First-principles data

r2SCAN+rVV10 gives Hf(OiPr)4 adsorbed on Si(100)-(2×1), with one Cl on each dimer atom (coverage 0.42 per nm², intact) a d_min(Hf_ads···Cl_surf), nonbonded of 3.92 angstrom and a largest Δr(Hf–O) upon adsorption of 0.022 angstrom.